First-principles data

Crystal & System & Theory & Remark & Plane-resolved DOS at E = EF in cation plane no. 7 [per eV per cation] & Plane-resolved DOS at E = EF in cation plane no. 8 [per eV per cation] \\
\hline
wurtzite Al₀.₆₇Sc₀.₃₃N(0001) capacitor with short-circuited Mo(110) electrodes & 8 cation planes thick, ordered alloy with zigzag chains of the rarer cation, bcc Mo strained to fit the film, single domain, with Ga in place of all the outermost cations at its top interface, polarized toward the top interface, planes counted from the interface that the polarization points away from & r2SCAN+rVV10 & not checked against measurements & 0.013 & 0.076 \\